First-principles data

According to OFR2, In substituting for Sn in MgCd3Sn2O8 [Imm2] (1 in 4) (remark: doubtful) has a total magnetization of the cell of 0.497 μ_B and a maximum spin magnetic moment on a single atom of 0.105 μ_B.